Computed values

Li4NpO5 [I4/m] / DFT (r2SCAN) / rms displacement along one axis at 0 K (Li): 0.091 Å / rms displacement along one axis at 0 K (Np): 0.025 Å / rms displacement along one axis at 0 K (O): 0.059 Å
K4CuAgAs2 [#12], at a temperature of 300 K / r²SCAN+rVV10 / lattice thermal conductivity within one 100 nm grain (a): 1.1 W/(m K) / lattice thermal conductivity within one 100 nm grain (b): 1.2 W/(m K) / lattice thermal conductivity within one 100 nm grain (c): 1.2 W/(m K)